L12 PtNi3 (Pm-3m) was studied in r2SCAN+SOC, where its magnetization M equals 0.69 μ_B/atom. In experiments on PtNi3 (Pm-3m), the saturation moment per atom is 0.415 μB (Cu3Au type, 0 K, ordered state).